HSE06 on r²SCAN geometries gives an O atom (bonded to 1 In, 1 Ga and 1 Zn; 3.61 Å from the defect) at an O vacancy holding two H (charge 0; as two H on metals; the missing O was bonded to 2 In and 2 Zn; nearest metals Zn at 2.1 Å, In at 2.2 Å, Zn at 2.6 Å, In at 3.2 Å and Ga at 3.4 Å) in amorphous InGaZnO4 of low density (5.24 g/cm³) (remark: such values missed their lab check; a learned potential made the glass; includes a lasting rearrangement of the glass) a C_Q (e²qQ/h) of ¹⁷O of 5.42 MHz. scalar-relativistic PBE0 predicts that an isolated pair of neutral Cr and Xe atoms (lowest electronic state found, relative to the separate atoms) (remark: not checked against measurements) has a pair interaction energy at an interatomic distance of 2.2 Å of 2.040 eV, a pair interaction energy at an interatomic distance of 2.4 Å of 0.976 eV, a pair interaction energy at an interatomic distance of 2.6 Å of 0.482 eV, a pair interaction energy at an interatomic distance of 2.8 Å of 0.247 eV, a pair interaction energy at an interatomic distance of 3 Å of 0.130 eV and a pair interaction energy at an interatomic distance of 3.25 Å of 0.058 eV. rev-vdW-DF2 gives the band of the Si-O stretch of OH bonded to Si (mixed with the motion of the slab's own bonds; 2 modes per cell) on dried a-SiO2 surface (strained, exposed Si, 1.4 free OH nm⁻²) (simulation cell of 1.5 nm²) (remark: such values missed their lab check in r2SCAN+rVV10; one small patch, and a learned potential made the glass) a harmonic vibrational frequency (intensity-weighted average) of 929 1/cm. binary-encounter-Bethe (BEB) theory on Hartree-Fock orbitals with an ωB97M-V threshold gives gaseous NbBr5 (name: niobium pentabromide) (remark: not checked against measurements; Hartree-Fock's electronic state may differ from DFT's) a total ionization cross section at an incident electron energy of 12 eV of 0.880 Å², a total ionization cross section at an incident electron energy of 15 eV of 4.03 Å², a total ionization cross section at an incident electron energy of 20 eV of 10.2 Å², a total ionization cross section at an incident electron energy of 30 eV of 17.3 Å², a total ionization cross section at an incident electron energy of 50 eV of 22.2 Å² and a total ionization cross section at an incident electron energy of 70 eV of 22.7 Å².